Relaxed structures from a DFT study of NO on S's site in free-standing monolayer 1T-HfS2

They can include metastable forms and reference structures, such as a clean host or a free molecule. Learned potentials proposed many of the starting structures, and made any amorphous part.

A slab (Hf36NOS71, charge +1, net moment 2 μB), relaxed in r2SCAN+rVV10:
109
Lattice="21.7999 0 0 -10.8999 18.8793 0 0 0 19" pbc="T T F"
S 0.002 4.238 7.898
S 3.694 4.233 7.96
S 18.108 4.233 7.961
S 5.473 7.346 8.038
S 16.329 7.346 8.039
S -1.845 7.372 7.98
S 1.847 7.373 7.979
S -3.651 10.501 8.025
S 0.001 10.512 8.002
S 3.653 10.501 8.025
S -5.459 13.635 8.044
S 5.461 13.635 8.045
S -1.82 13.651 8.032
S 1.822 13.651 8.032
S 10.901 16.696 8.032
S -7.278 16.77 8.049
S -3.638 16.79 8.045
S 3.64 16.79 8.046
S 7.28 16.77 8.05
S 1.76 1.031 8.063
S 20.043 1.031 8.064
S 5.438 1.054 8.057
S 9.081 1.057 8.067
S 12.721 1.057 8.067
S 16.364 1.054 8.058
S 7.265 4.192 8.07
S 10.901 4.194 8.078
S 14.538 4.192 8.071
S 9.09 7.331 8.077
S 12.713 7.331 8.077
S 7.28 10.476 8.053
S 10.901 10.469 8.073
S 14.523 10.476 8.053
S 9.087 13.605 8.057
S 12.715 13.605 8.057
S 0.001 16.793 8.05
Hf 1.89 3.253 9.275
Hf 19.911 3.252 9.276
Hf 0.003 6.339 9.361
Hf -1.813 9.466 9.431
Hf 1.815 9.467 9.431
Hf 10.902 18.694 9.415
Hf 10.901 -0.001 9.496
Hf 5.471 3.141 9.509
Hf 9.089 3.145 9.51
Hf 12.712 3.145 9.512
Hf 16.328 3.143 9.51
Hf -3.647 6.345 9.458
Hf 3.652 6.345 9.458
Hf 7.273 6.293 9.509
Hf 10.901 6.29 9.524
Hf 14.529 6.295 9.51
Hf 9.086 9.427 9.514
Hf 12.716 9.428 9.514
Hf -5.454 9.45 9.479
Hf 5.456 9.451 9.479
Hf -3.63 12.594 9.468
Hf 0.001 12.602 9.458
Hf 3.632 12.595 9.468
Hf 7.26 12.565 9.49
Hf 10.9 12.557 9.513
Hf 14.542 12.565 9.49
Hf -5.442 15.731 9.476
Hf -1.814 15.737 9.482
Hf 1.817 15.738 9.482
Hf 5.445 15.731 9.476
Hf 9.052 15.668 9.508
Hf 12.75 15.666 9.507
Hf -7.275 18.872 9.478
Hf -3.636 18.873 9.487
Hf 3.639 18.874 9.487
Hf 7.278 18.873 9.479
N 0.002 2.466 10.468
S -1.786 5.23 10.814
S 1.788 5.231 10.814
S 0.001 8.382 10.85
S 3.532 2.144 10.853
S 7.246 2.094 10.94
S 10.901 2.093 10.945
S 14.555 2.094 10.941
S 18.271 2.144 10.854
S 5.419 5.252 10.915
S 16.383 5.252 10.916
S -3.61 8.397 10.897
S 3.613 8.397 10.897
S 7.252 8.39 10.937
S 14.551 8.391 10.937
S -5.435 11.534 10.92
S -1.81 11.536 10.892
S 1.812 11.536 10.892
S 5.437 11.534 10.92
S 9.074 11.528 10.942
S 12.728 11.528 10.942
S -7.249 14.667 10.935
S -3.633 14.685 10.913
S 0.001 14.684 10.912
S 3.635 14.685 10.914
S 7.251 14.667 10.935
S 10.901 14.661 10.934
S -9.084 17.791 10.91
S -5.469 17.835 10.918
S -1.824 17.831 10.926
S 1.826 17.831 10.926
S 5.471 17.835 10.918
S 9.086 17.79 10.911
S 9.075 5.239 10.951
S 12.727 5.239 10.952
S 10.901 8.386 10.955
O 0.003 1.398 11.102

A slab (Hf36NOS71, net moment 1 μB), relaxed in HSE06:
109
Lattice="21.8967 0 0 -10.9484 18.9631 0 0 0 19" pbc="T T F"
S 1.865 0.999 7.485
S 19.987 1.016 7.57
S -0.001 4.301 7.576
S 16.386 1.054 7.742
S 3.698 4.208 7.748
S 18.265 4.209 7.711
S -7.285 16.829 7.722
S 7.278 16.827 7.739
S 10.945 16.859 7.689
S 5.538 1.114 7.784
S 9.13 1.054 7.817
S 12.76 1.053 7.812
S 10.942 4.214 7.822
S 14.593 4.218 7.789
S -1.824 7.389 7.774
S 1.837 7.388 7.78
S 5.477 7.372 7.804
S 9.118 7.37 7.827
S 12.769 7.377 7.821
S 16.424 7.379 7.799
S -3.65 10.54 7.831
S -0.002 10.536 7.829
S 3.653 10.531 7.827
S 7.294 10.528 7.826
S 10.947 10.533 7.822
S 14.601 10.539 7.828
S -5.474 13.703 7.829
S -1.83 13.694 7.84
S 1.82 13.69 7.832
S 5.468 13.682 7.812
S 9.122 13.684 7.785
S 12.775 13.697 7.793
S 3.635 16.849 7.806
S -3.649 16.855 7.823
S -0.005 16.857 7.832
S 7.213 4.167 7.894
Hf 3.624 0.031 9.013
Hf -0.013 0.112 9.017
Hf -1.716 3.094 9.048
Hf 1.746 3.083 8.958
Hf 18.242 0.001 9.115
Hf 7.291 0.011 9.238
Hf 14.595 0.004 9.23
Hf 9.084 3.169 9.238
Hf 12.769 3.157 9.246
Hf 16.452 3.159 9.167
Hf 0.003 6.307 9.163
Hf 3.642 6.282 9.184
Hf 7.283 6.281 9.236
Hf 14.605 6.312 9.232
Hf 18.264 6.286 9.181
Hf 7.3 12.645 9.246
Hf 10.945 12.65 9.231
Hf -5.484 15.819 9.249
Hf 5.473 15.801 9.225
Hf 9.133 15.828 9.158
Hf 12.749 15.84 9.166
Hf 10.943 0.012 9.268
Hf 10.944 6.316 9.256
Hf -1.826 9.475 9.254
Hf 1.832 9.472 9.251
Hf 5.475 9.465 9.268
Hf 9.113 9.472 9.261
Hf 12.771 9.482 9.255
Hf 16.425 9.473 9.258
Hf -3.655 12.645 9.271
Hf -0.001 12.639 9.266
Hf 3.65 12.636 9.26
Hf -7.306 12.655 9.252
Hf -1.825 15.81 9.264
Hf 1.822 15.804 9.257
Hf 5.322 3.087 9.448
O 0.019 2.095 9.685
N 3.426 2.036 10.01
S 18.356 2.108 10.538
S 1.792 5.082 10.544
S -9.163 18.043 10.506
S 9.19 18 10.525
S 14.643 2.116 10.643
S -1.778 5.154 10.559
S 16.458 5.24 10.631
S -7.342 14.798 10.649
S 7.33 14.784 10.639
S 10.947 14.804 10.621
S 5.516 17.931 10.621
S -5.575 17.983 10.608
S 7.325 2.071 10.712
S 10.954 2.116 10.683
S 5.429 5.319 10.7
S 9.116 5.265 10.687
S 12.787 5.265 10.676
S -3.64 8.38 10.66
S 0.003 8.367 10.652
S 3.634 8.386 10.666
S 7.296 8.419 10.688
S 10.949 8.428 10.689
S 14.602 8.415 10.68
S -5.486 11.589 10.691
S -1.829 11.575 10.696
S 1.825 11.575 10.692
S 5.481 11.589 10.687
S 9.129 11.605 10.677
S 12.764 11.605 10.679
S -0.001 14.749 10.696
S -3.673 14.767 10.692
S 3.662 14.755 10.679
S -1.836 17.914 10.689
S 1.839 17.916 10.682
S 4.015 2.342 11.515

A slab (Hf36NOS71, net moment 1 μB), relaxed in HSE06:
109
Lattice="21.8967 0 0 -10.9484 18.9631 0 0 0 19" pbc="T T F"
S 1.89 1.009 7.524
S 3.656 4.179 7.535
S 20.008 1.018 7.575
S -0.046 4.368 7.61
S 5.497 1.035 7.677
S 9.132 1.048 7.742
S 16.401 1.06 7.721
S 7.309 4.213 7.697
S 18.27 4.215 7.701
S 1.749 7.404 7.737
S 5.474 7.377 7.676
S 9.125 7.375 7.743
S 9.125 13.692 7.743
S 12.774 13.693 7.747
S -7.289 16.837 7.707
S 7.288 16.836 7.714
S 10.951 16.883 7.678
S 12.772 1.055 7.759
S 10.957 4.214 7.751
S 14.609 4.218 7.755
S -1.747 7.343 7.84
S 12.783 7.373 7.769
S 16.446 7.368 7.776
S -3.65 10.533 7.785
S -0.01 10.545 7.769
S 3.645 10.537 7.757
S 7.289 10.528 7.757
S 10.951 10.532 7.763
S 14.607 10.53 7.781
S -5.472 13.688 7.772
S -1.828 13.692 7.781
S 1.818 13.694 7.776
S 5.472 13.689 7.76
S -3.645 16.845 7.754
S -0.002 16.852 7.77
S 3.643 16.853 7.76
Hf 1.735 3.133 8.91
Hf 0.01 0.136 9.035
Hf -1.713 3.108 9.027
Hf 3.618 6.263 8.974
Hf 3.647 0.006 9.084
Hf 18.252 0.006 9.105
Hf 5.446 3.153 9.066
Hf 7.284 6.307 9.141
Hf -9.141 15.833 9.129
Hf 9.143 15.836 9.131
Hf 7.298 -0.001 9.165
Hf 10.952 0.001 9.193
Hf 14.605 0.004 9.187
Hf 9.12 3.158 9.164
Hf 12.788 3.16 9.192
Hf 16.466 3.165 9.159
Hf -3.595 6.302 9.169
Hf 10.953 6.319 9.183
Hf 14.623 6.311 9.201
Hf -5.464 9.472 9.222
Hf -1.818 9.451 9.197
Hf 1.823 9.476 9.182
Hf 5.459 9.467 9.181
Hf 9.118 9.478 9.183
Hf 12.777 9.479 9.202
Hf -7.301 12.649 9.203
Hf -3.644 12.633 9.22
Hf -0.007 12.634 9.22
Hf 3.644 12.642 9.198
Hf 7.301 12.648 9.188
Hf 10.948 12.651 9.183
Hf -5.479 15.8 9.185
Hf -1.827 15.8 9.206
Hf 1.825 15.802 9.202
Hf 5.479 15.803 9.184
Hf 0.115 6.267 9.406
O 0.042 2.127 9.683
N 1.915 5.108 9.951
S 18.349 2.104 10.529
S 3.524 2.162 10.456
S 5.388 5.249 10.505
S -9.17 18.004 10.512
S 9.19 17.994 10.517
S 7.243 2.13 10.56
S 10.938 2.117 10.614
S 14.629 2.113 10.608
S -1.816 5.11 10.605
S 16.452 5.246 10.613
S 9.093 5.264 10.593
S 12.773 5.265 10.623
S 3.632 8.31 10.552
S -3.637 8.396 10.639
S 7.28 8.398 10.596
S 10.938 8.422 10.623
S 14.598 8.418 10.639
S -5.483 11.59 10.645
S -1.828 11.587 10.647
S 1.835 11.582 10.633
S 5.475 11.566 10.617
S 9.123 11.59 10.617
S 12.763 11.598 10.628
S -7.329 14.783 10.604
S -3.664 14.763 10.635
S -0.001 14.757 10.641
S 3.661 14.752 10.628
S 7.327 14.771 10.598
S 10.949 14.788 10.585
S -5.513 17.944 10.575
S -1.84 17.926 10.62
S 1.83 17.918 10.627
S 5.508 17.925 10.591
S 0.016 8.487 10.669
S 1.403 5.465 11.476

A slab (Hf36NOS71, charge -1), relaxed in r2SCAN+rVV10:
109
Lattice="21.7999 0 0 -10.8999 18.8793 0 0 0 19" pbc="T T F"
S -0.042 4.293 7.54
S 19.918 0.985 7.605
S 1.924 0.891 7.653
S 18.16 4.187 7.685
S -1.84 7.382 7.727
S 16.314 1.035 7.758
S 3.723 4.202 7.761
S 14.51 4.197 7.798
S 1.851 7.371 7.76
S 16.321 7.357 7.78
S -3.649 10.509 7.826
S 0.005 10.506 7.818
S 7.265 16.735 7.799
S 3.627 16.766 7.844
S 10.921 16.774 7.814
S 9.055 1.027 7.937
S 12.693 1.04 7.853
S 10.875 4.191 7.883
S 5.471 7.333 7.881
S 9.047 7.325 7.911
S 12.683 7.351 7.856
S 3.655 10.489 7.858
S 7.266 10.482 7.897
S 10.88 10.498 7.895
S 14.509 10.512 7.863
S -5.461 13.649 7.889
S -1.82 13.649 7.871
S 1.823 13.633 7.862
S 5.459 13.619 7.865
S 9.088 13.63 7.875
S 12.713 13.675 7.9
S -3.629 16.811 7.939
S -0.009 16.782 7.893
S 7.165 4.134 8.006
S -7.255 16.878 7.985
S 5.457 1.049 8.054
Hf 1.792 3.053 8.937
Hf -1.696 3.098 9.042
Hf 0.008 0.146 9.105
Hf 0.005 6.262 9.102
Hf 18.18 6.265 9.136
Hf 18.174 0.007 9.151
Hf 16.38 3.149 9.164
Hf 3.593 6.245 9.227
Hf 14.535 6.285 9.238
Hf -1.822 9.428 9.229
Hf 10.899 0.006 9.339
Hf 14.538 0.004 9.261
Hf 9.031 3.141 9.34
Hf 12.708 3.141 9.282
Hf 10.887 6.281 9.316
Hf -5.45 9.437 9.255
Hf 1.81 9.426 9.256
Hf 5.44 9.415 9.328
Hf 9.069 9.429 9.34
Hf 12.709 9.443 9.303
Hf -7.271 12.608 9.324
Hf -3.642 12.595 9.3
Hf -0.004 12.579 9.288
Hf 3.635 12.578 9.301
Hf 7.271 12.591 9.324
Hf 10.9 12.611 9.328
Hf -1.826 15.728 9.344
Hf 1.815 15.732 9.302
Hf 5.456 15.733 9.28
Hf -9.077 15.803 9.317
Hf -5.473 15.769 9.339
Hf 9.108 15.773 9.265
Hf 7.232 6.242 9.352
Hf 7.267 0 9.459
Hf 3.617 0.158 9.556
Hf 5.257 3.067 9.566
O -0.009 2.12 9.727
N 3.226 2.248 10.118
S 18.271 2.123 10.547
S 1.731 5.126 10.535
S -1.785 5.158 10.531
S 16.392 5.228 10.622
S -3.625 8.335 10.642
S -0.017 8.33 10.626
S 9.115 17.936 10.606
S 14.593 2.113 10.667
S 12.745 5.243 10.715
S 3.589 8.355 10.703
S 14.549 8.371 10.7
S -5.449 11.513 10.728
S -1.815 11.502 10.706
S 1.811 11.513 10.717
S 0.021 14.66 10.747
S 3.648 14.684 10.729
S 7.281 14.716 10.722
S 10.884 14.725 10.745
S 1.856 17.83 10.735
S 5.491 17.861 10.664
S -9.228 17.956 10.744
S 10.942 2.103 10.755
S 9.086 5.25 10.781
S 5.35 5.275 10.804
S 7.249 8.386 10.777
S 10.906 8.386 10.755
S 5.443 11.537 10.751
S 9.082 11.547 10.765
S 12.713 11.536 10.753
S -3.623 14.649 10.765
S -7.296 14.692 10.771
S -1.761 17.799 10.814
S 7.359 2.093 10.861
S -5.401 17.738 10.86
S 4.161 1.788 11.46

A slab (Hf36NOS71, charge -1), relaxed in HSE06:
109
Lattice="21.8967 0 0 -10.9484 18.9631 0 0 0 19" pbc="T T F"
S 20.003 0.99 7.617
S -0.041 4.314 7.552
S 1.934 0.895 7.661
S 18.243 4.206 7.697
S -1.849 7.416 7.737
S 16.389 1.041 7.769
S 3.738 4.222 7.77
S 14.577 4.217 7.805
S 1.859 7.405 7.768
S 16.396 7.39 7.789
S -3.665 10.556 7.833
S 0.005 10.553 7.825
S 3.645 16.843 7.85
S 7.296 16.814 7.809
S 10.968 16.853 7.819
S 9.094 1.033 7.937
S 12.751 1.047 7.856
S 10.925 4.212 7.885
S 5.494 7.367 7.887
S 9.086 7.36 7.916
S 12.741 7.385 7.86
S 3.671 10.537 7.865
S 7.297 10.531 7.903
S 10.928 10.547 7.899
S 14.575 10.558 7.867
S -5.485 13.71 7.89
S -1.828 13.71 7.873
S 1.831 13.695 7.866
S 5.483 13.682 7.871
S 9.128 13.694 7.88
S 12.768 13.738 7.903
S -3.645 16.889 7.938
S -0.009 16.859 7.893
S 7.193 4.155 8.01
S -7.289 16.958 7.988
S 5.479 1.057 8.056
Hf 1.807 3.063 8.949
Hf -1.696 3.11 9.047
Hf 0.009 0.149 9.109
Hf -3.635 6.292 9.144
Hf 0.005 6.292 9.108
Hf 18.254 0.008 9.164
Hf 16.456 3.164 9.172
Hf 3.609 6.276 9.231
Hf 14.6 6.314 9.241
Hf -1.83 9.472 9.235
Hf 10.946 0.009 9.335
Hf 14.601 0.006 9.265
Hf 9.069 3.157 9.336
Hf 12.765 3.157 9.283
Hf 10.934 6.31 9.314
Hf -5.474 9.48 9.258
Hf 1.819 9.471 9.26
Hf 5.465 9.459 9.332
Hf 9.109 9.472 9.341
Hf 12.766 9.487 9.303
Hf -0.005 12.638 9.289
Hf 3.651 12.636 9.303
Hf 7.303 12.649 9.327
Hf -7.304 12.665 9.32
Hf -3.659 12.654 9.3
Hf 10.948 12.668 9.327
Hf -5.498 15.842 9.334
Hf -1.835 15.801 9.339
Hf 1.823 15.805 9.3
Hf 5.481 15.805 9.284
Hf 9.15 15.845 9.268
Hf -9.116 15.876 9.318
Hf 7.262 6.269 9.355
Hf 7.298 0.002 9.457
Hf 3.634 0.163 9.556
Hf 5.276 3.08 9.567
O -0.007 2.128 9.718
N 3.248 2.256 10.12
S -1.792 5.183 10.535
S 1.74 5.154 10.536
S 18.352 2.135 10.552
S 16.464 5.253 10.624
S -3.642 8.376 10.644
S -0.017 8.371 10.628
S 9.157 18.016 10.61
S 10.988 2.114 10.748
S 14.655 2.124 10.666
S 12.8 5.268 10.712
S 3.606 8.395 10.703
S 14.612 8.411 10.699
S -5.475 11.568 10.724
S -1.823 11.557 10.704
S 1.818 11.568 10.715
S 12.77 11.59 10.749
S 0.018 14.729 10.741
S 3.662 14.752 10.727
S 7.314 14.784 10.722
S 10.933 14.792 10.742
S 1.86 17.911 10.731
S 5.511 17.94 10.668
S -9.27 18.035 10.742
S 5.374 5.301 10.804
S 9.127 5.274 10.776
S 7.282 8.425 10.775
S 10.955 8.425 10.752
S 5.467 11.591 10.75
S 9.123 11.6 10.763
S -3.64 14.718 10.758
S -7.327 14.759 10.764
S -1.77 17.88 10.807
S 7.391 2.105 10.855
S -5.425 17.818 10.854
S 4.186 1.788 11.448

A slab (Hf36NOS71, charge -2, net moment 1 μB), relaxed in r2SCAN+rVV10:
109
Lattice="21.7999 0 0 -10.8999 18.8793 0 0 0 19" pbc="T T F"
S -0.046 4.295 7.547
S 19.915 0.988 7.608
S 1.917 0.894 7.651
S 18.161 4.189 7.699
S -1.843 7.38 7.737
S 12.696 1.042 7.84
S 16.315 1.04 7.758
S 3.718 4.207 7.757
S 14.513 4.197 7.806
S 1.848 7.371 7.761
S 16.322 7.357 7.783
S -3.649 10.506 7.831
S 0.003 10.504 7.817
S 7.265 16.736 7.802
S 3.628 16.766 7.84
S 10.919 16.776 7.816
S 9.058 1.03 7.92
S 10.878 4.193 7.88
S 5.468 7.334 7.878
S 9.049 7.328 7.903
S 12.686 7.352 7.857
S 3.655 10.488 7.857
S 7.265 10.482 7.897
S 10.881 10.498 7.897
S 14.51 10.51 7.867
S -5.461 13.648 7.885
S -1.82 13.646 7.858
S 1.823 13.634 7.855
S 5.459 13.62 7.854
S 9.087 13.632 7.875
S 12.712 13.674 7.894
S -3.629 16.807 7.925
S -0.008 16.781 7.884
S 5.455 1.05 8.041
S 7.164 4.137 7.998
S -7.258 16.878 7.981
Hf 1.787 3.057 8.937
Hf 0.003 0.147 9.11
Hf -1.701 3.099 9.054
Hf -0.001 6.267 9.113
Hf 18.165 0.007 9.156
Hf 16.379 3.149 9.178
Hf 3.592 6.251 9.229
Hf 14.535 6.285 9.249
Hf 18.172 6.267 9.154
Hf -1.824 9.431 9.237
Hf 10.905 0.008 9.329
Hf 14.538 0.005 9.261
Hf 9.034 3.142 9.331
Hf 12.71 3.142 9.283
Hf 7.237 6.245 9.347
Hf 10.89 6.281 9.316
Hf 1.808 9.435 9.257
Hf 5.44 9.42 9.327
Hf 9.069 9.432 9.341
Hf 12.709 9.442 9.311
Hf 16.349 9.435 9.266
Hf -7.271 12.605 9.325
Hf -3.641 12.595 9.299
Hf -0.003 12.582 9.286
Hf 3.634 12.583 9.298
Hf 7.268 12.594 9.324
Hf 10.897 12.609 9.331
Hf -1.823 15.728 9.334
Hf 1.815 15.735 9.294
Hf 5.454 15.736 9.279
Hf -9.077 15.797 9.317
Hf -5.471 15.767 9.333
Hf 9.105 15.774 9.268
Hf -3.624 18.876 9.441
Hf 3.619 0.158 9.547
Hf 5.258 3.068 9.555
O -0.009 2.122 9.734
N 3.226 2.248 10.11
S 1.731 5.125 10.54
S 18.269 2.123 10.558
S -1.785 5.159 10.55
S 16.388 5.229 10.642
S -0.017 8.334 10.633
S 9.113 17.938 10.613
S 10.936 2.105 10.749
S 14.587 2.115 10.673
S 12.74 5.243 10.729
S -3.626 8.342 10.658
S 3.589 8.357 10.705
S 14.545 8.375 10.71
S -5.45 11.518 10.74
S -1.816 11.507 10.709
S 1.81 11.517 10.725
S 0.017 14.665 10.743
S 3.644 14.688 10.727
S 7.28 14.719 10.724
S 10.885 14.728 10.747
S 1.851 17.832 10.735
S 5.486 17.861 10.678
S -9.225 17.959 10.745
S 7.356 2.092 10.848
S 9.083 5.249 10.78
S 5.351 5.273 10.803
S 7.248 8.386 10.776
S 10.904 8.388 10.759
S 5.441 11.538 10.753
S 9.08 11.549 10.776
S 12.712 11.539 10.759
S -7.294 14.697 10.77
S -3.625 14.654 10.759
S -5.399 17.744 10.849
S -1.763 17.802 10.809
S 4.162 1.79 11.453

A slab (Hf36NOS71, net moment 1 μB), relaxed in HSE06:
109
Lattice="21.8967 0 0 -10.9484 18.9631 0 0 0 19" pbc="T T F"
S -0.039 4.31 7.549
S 20.006 0.993 7.611
S 1.938 0.897 7.666
S 18.243 4.207 7.687
S -1.849 7.415 7.722
S 12.752 1.047 7.836
S 16.389 1.043 7.754
S 3.737 4.22 7.772
S 14.576 4.219 7.788
S 1.862 7.402 7.757
S 12.739 7.388 7.845
S 16.395 7.392 7.773
S 3.673 10.535 7.849
S -3.666 10.555 7.814
S 0.005 10.551 7.806
S 1.833 13.695 7.845
S 3.645 16.844 7.831
S 7.298 16.816 7.795
S 10.97 16.857 7.813
S 9.09 1.033 7.921
S 10.921 4.214 7.868
S 5.492 7.366 7.879
S 9.081 7.362 7.904
S 7.296 10.532 7.89
S 10.926 10.549 7.886
S 14.573 10.562 7.853
S -5.487 13.713 7.874
S -1.828 13.71 7.851
S 5.484 13.682 7.855
S 9.127 13.696 7.867
S 12.767 13.743 7.892
S -3.647 16.891 7.923
S -0.008 16.858 7.872
S 7.186 4.155 8.003
S -7.291 16.964 7.983
S 5.477 1.058 8.053
Hf -1.692 3.11 9.044
Hf 1.81 3.062 8.959
Hf 0.01 0.149 9.107
Hf 0.003 6.29 9.096
Hf 18.262 6.29 9.129
Hf 14.602 0.009 9.247
Hf 18.255 0.012 9.151
Hf 16.459 3.165 9.157
Hf 3.607 6.275 9.227
Hf 14.6 6.313 9.223
Hf -5.473 9.478 9.242
Hf -1.831 9.47 9.217
Hf 1.817 9.47 9.243
Hf 10.946 0.009 9.314
Hf 9.07 3.156 9.322
Hf 12.767 3.158 9.263
Hf 7.261 6.268 9.349
Hf 10.934 6.309 9.298
Hf 5.465 9.458 9.321
Hf 9.11 9.471 9.329
Hf 12.767 9.486 9.29
Hf -0.005 12.637 9.267
Hf 3.652 12.636 9.285
Hf 7.304 12.649 9.313
Hf -7.303 12.665 9.307
Hf -3.659 12.652 9.279
Hf 10.95 12.669 9.315
Hf -5.497 15.841 9.324
Hf -1.834 15.801 9.317
Hf 1.824 15.804 9.28
Hf 5.482 15.807 9.266
Hf 9.15 15.846 9.257
Hf -9.116 15.877 9.314
Hf 7.298 0.001 9.449
Hf 3.635 0.164 9.56
Hf 5.279 3.079 9.569
O -0.008 2.127 9.718
N 3.252 2.257 10.128
S 18.345 2.134 10.542
S -1.793 5.187 10.526
S 1.737 5.161 10.535
S 14.65 2.123 10.65
S 16.462 5.254 10.611
S -3.642 8.377 10.629
S -0.017 8.373 10.613
S 9.155 18.013 10.602
S 10.989 2.111 10.73
S 12.8 5.266 10.695
S 3.605 8.398 10.693
S 10.955 8.424 10.738
S 14.613 8.41 10.684
S -5.472 11.567 10.708
S -1.822 11.557 10.684
S 1.818 11.567 10.697
S 5.467 11.592 10.736
S 9.123 11.599 10.75
S 12.771 11.59 10.736
S -3.634 14.714 10.739
S 0.02 14.726 10.721
S 3.662 14.75 10.71
S 7.312 14.783 10.708
S 10.932 14.79 10.732
S 1.86 17.908 10.712
S 5.509 17.938 10.653
S -9.271 18.03 10.741
S 7.399 2.101 10.847
S 5.375 5.303 10.8
S 9.13 5.271 10.763
S 7.283 8.426 10.765
S -7.324 14.757 10.754
S -5.418 17.812 10.847
S -1.763 17.874 10.789
S 4.196 1.783 11.451

A slab (Hf36NOS71, charge -1), relaxed in HSE06:
109
Lattice="21.8967 0 0 -10.9484 18.9631 0 0 0 19" pbc="T T F"
S 20.008 0.993 7.612
S -0.037 4.315 7.553
S 1.937 0.9 7.664
S 18.248 4.208 7.692
S -1.846 7.415 7.733
S 12.752 1.049 7.835
S 16.392 1.045 7.754
S 3.737 4.224 7.768
S 14.581 4.221 7.791
S 1.859 7.404 7.765
S 12.745 7.389 7.847
S 16.4 7.393 7.782
S 3.67 10.535 7.85
S -3.664 10.556 7.824
S 0.004 10.552 7.814
S 1.83 13.695 7.845
S 3.646 16.845 7.827
S 7.301 16.817 7.794
S 10.971 16.858 7.814
S 9.09 1.034 7.92
S 10.925 4.215 7.867
S 5.492 7.366 7.877
S 9.086 7.362 7.9
S 7.298 10.532 7.887
S 10.931 10.55 7.887
S 14.577 10.562 7.86
S -5.486 13.712 7.881
S -1.83 13.71 7.858
S 5.485 13.682 7.851
S 9.132 13.697 7.867
S 12.77 13.743 7.897
S -3.648 16.891 7.925
S -0.011 16.859 7.872
S 7.191 4.156 7.997
S -7.291 16.961 7.986
S 5.477 1.058 8.051
Hf -1.696 3.11 9.045
Hf 1.808 3.065 8.952
Hf 0.011 0.15 9.109
Hf -3.634 6.294 9.14
Hf 0.006 6.293 9.11
Hf 14.602 0.008 9.243
Hf 18.255 0.009 9.15
Hf 16.457 3.165 9.16
Hf 3.61 6.277 9.227
Hf 14.601 6.316 9.229
Hf -1.829 9.474 9.227
Hf 10.947 0.011 9.313
Hf 9.069 3.157 9.32
Hf 12.765 3.159 9.263
Hf 7.263 6.268 9.343
Hf 10.935 6.312 9.296
Hf -5.473 9.482 9.252
Hf 1.82 9.473 9.251
Hf 5.466 9.46 9.318
Hf 9.11 9.473 9.325
Hf 12.766 9.489 9.292
Hf -0.004 12.639 9.272
Hf 3.653 12.638 9.282
Hf -7.304 12.668 9.314
Hf -3.658 12.654 9.289
Hf 7.305 12.65 9.309
Hf 10.949 12.67 9.318
Hf -5.497 15.842 9.327
Hf -1.833 15.801 9.321
Hf 1.824 15.806 9.276
Hf 5.482 15.806 9.263
Hf 9.151 15.846 9.258
Hf -9.115 15.879 9.315
Hf 7.299 0 9.447
Hf 3.636 0.165 9.556
Hf 5.278 3.081 9.561
O -0.007 2.128 9.72
N 3.25 2.256 10.121
S 18.349 2.134 10.544
S -1.792 5.184 10.534
S 1.741 5.159 10.539
S 14.652 2.123 10.649
S 16.462 5.254 10.615
S -3.641 8.379 10.638
S -0.015 8.377 10.622
S 5.508 17.94 10.649
S 9.154 18.015 10.601
S 10.989 2.114 10.728
S 12.799 5.268 10.695
S 3.609 8.4 10.695
S 10.954 8.426 10.737
S 14.612 8.412 10.689
S -5.473 11.571 10.717
S -1.821 11.562 10.692
S 1.82 11.574 10.7
S 5.468 11.594 10.732
S 9.121 11.601 10.748
S 12.77 11.592 10.74
S -3.636 14.72 10.745
S 0.021 14.733 10.722
S 3.661 14.754 10.705
S 7.311 14.784 10.705
S 10.931 14.793 10.734
S 1.86 17.912 10.708
S -9.27 18.037 10.742
S 7.394 2.107 10.842
S 5.379 5.303 10.797
S 9.13 5.275 10.76
S 7.284 8.427 10.761
S -7.325 14.762 10.759
S -5.42 17.818 10.848
S -1.766 17.881 10.79
S 4.195 1.788 11.447
